DFT results

MACE-MPA-0 (machine-learned potential) gives Ba2Bi2O5 (space group P21/c) a volume of 20 Å³/atom.